Calculated properties

DD-PBE0 on HSE06 geometries gives a F interstitial next to a H interstitial in monoclinic zirconium oxide [P2_1/c] (charge +1, spin 1/2, about C1 symmetry, nucleus: Zr with 7 O at 2.06 to 2.33 Å and 1 F at 2.25 Å, 2.23 Å from the atom with the most spin) a quadrupolar coupling constant of ⁹¹Zr of 27.5 MHz and a spin density integrated over the atom's Voronoi cell of -0.003 electrons.

r2SCAN on HSE06 geometries gives a Fe dopant on a Hf site in monoclinic HZO [Pc] (polar orthorhombic phase, Hf and Zr in alternate (001) planes, charge 0, spin 3, about C1 symmetry, nucleus: Zr with 7 O at 2.02 to 2.29 Å, 3.69 Å from the atom with the most spin) (remark: not checked against measurements; a lower, rearranged state exists) a quadrupolar coupling constant of ⁹¹Zr of 21.5 MHz.